3R-NbSe₂, aluminum dissolved at low concentration; r2SCAN+rVV10 (remark: it replaces Nb); heat of solution at saturation: 1.80 eV; change of volume: -0.1 Å³ per solute atom